Computed values

- monoclinic HfO2 in P21/c, Ni on Hf's site, net spin 1 μB at charge -1 and 2 μB at charge -2: DD-r²SCAN (remark: the spin is unsure; the host also self-traps holes; such values missed their lab check) vertical emission energy for radiative hole capture at charge state -2 0.64 eV, vertical absorption energy for exciting a valence band electron to the defect at charge -1 2.88 eV